Calculated properties

With PBEsol, we obtain for tetragonal CoRuSc4 (space group P4/mmm, no. 123) a net moment of 0.1 μB per atom.
With PBEsol, we obtain for trigonal BiZnBaH (space group P3m1, no. 156) (lattice fixed to that of SrZnBiH) a calculated smallest direct gap of 0.697 eV.
With PBEsol, we obtain for hexagonal Ir6CrTi (space group P-6m2, no. 187) an elastic constant C33 of 669.9 GPa, an elastic constant C44 of 169.2 GPa, a Poisson's ratio (Hill average) of 0.257, a longitudinal speed of sound in a polycrystal of 5.672 km/s, a transverse speed of sound in a polycrystal of 3.243 km/s and an elastic Debye temperature of 448.2 K.
With r2SCAN, we obtain for orthorhombic LaCN2F (space group Cmcm, no. 63) a volume of 13 Å³ per atom.
Calculations on orthorhombic GaInCuTe4 (space group P222, no. 16) with SevenNet-0 (machine-learned potential) (remark: doubtful: it relaxed to a cell whose proportions differ from the given one's by over 8%) yield a lowest optical phonon at the zone centre (negative if imaginary) of 39.08 cm⁻¹.
Calculations on rhombohedral NbCuO3 (space group R-3, no. 148) with r2SCAN (remark: doubtful: it includes the strain energy of another functional's geometry) yield an energy of formation of -2.1 eV per atom.
Calculations on cubic GaCo2Ge (space group Fm-3m, no. 225) (lattice fixed to that of Co2AlGe) with HSE06 yield a density of states within about 0.2 eV of the Fermi level of 0.242 states/eV per atom, a spin polarisation near the Fermi level of 2.13 % and a largest spin moment on one atom of 1.010 μB.
With HSE06, we obtain for trigonal Pt2SnSSe5 (space group P3m1, no. 156) a calculated smallest direct gap of 1.383 eV.
With r2SCAN, we obtain for hexagonal In2AuIrCd4 (space group P-6m2, no. 187) (remark: doubtful) a lattice constant c of 8.837 Å.
With HSE06, we obtain for rhombohedral CeNF (space group R-3m, no. 166) an energy of formation of -2.8 eV per atom.
With HSE06+D3, we obtain for rhombohedral Te2Se (space group R3m, no. 160) (biaxial ε_∥ = +1.2%, (0001) plane) a lattice constant a of 4.085 Å, a lattice constant c of 19.42 Å, a density of 5.932 g/cm³, a mean distance to the nearest neighbour of 2.876 Å, a shortest distance from Te to its first shell of neighbours of 2.822 Å and a longest distance from Te to its first shell of neighbours of 2.985 Å.
Calculations on VW2S6 (space group Cm) (on the lattice of TaW2S6) with vdW-DF (remark: doubtful: the average over energy may be far from the value at the Fermi level itself, and can even change the other way) yield a density of states within about 0.2 eV of the Fermi level of 0.339 states/eV per atom.